* bare Cu(111), surface Cu atom (bonded to H and 9 Cu; level with the adsorbate-free surface's top heavy atom; one of 6 alike) beside the adsorbed product of the step SiH2* → SiH* + H* (earlier: SiH4 dissociates at its bond to H, then the fragment gives H to the face), coverage 1.14 per nm²: r²SCAN ΔSCF on r²SCAN+rVV10 geometries (remark: its lab check passed, but had no case like this; the product may have lower forms) Cu 2p3/2 core-level binding energy (CLBE, Fermi-level reference, aligned to one measured peak) 932.67 eV, E_B(Cu 2p3/2) − E_B(substrate Cu 2p3/2) -0.14 eV, initial-state component of the Cu 2p3/2 binding energy shift with respect to the substrate line -0.17 eV, final-state contribution to the Cu 2p3/2 core-level shift relative to the substrate peak 0.03 eV